Simulation summary

tetragonal TiRb2Br4Cl2 (I4/mmm) by PET-OMat-S+D3(BJ) (machine-learned potential) → E_f -1.9 eV/atom
orthorhombic intermetallic MoRu3Ni2 (Amm2) by HSE06 (remark: doubtful: it includes the strain energy of another functional's geometry) → E_f 0.1 eV/atom